Computed values

| Crystal | Space group | Method | Result |
|---|---|---|---|
| TbPuPBr2 | P3m1 | r2SCAN+rVV10 | Tb 5d partial density of states at the Fermi level per eV per Tb atom 0.37; Pu 6d partial density of states at the Fermi level per eV per Pu atom 0.26; Pu 5f partial density of states at the Fermi level per eV per Pu atom 0.92; P 3p partial density of states at the Fermi level per eV per P atom 0.020; Br 4p partial density of states at the Fermi level per eV per Br atom 0.025 |
| SrAs | Immm | hybrid DFT (HSE06) | theoretical VBM–CBM gap 0.39 eV |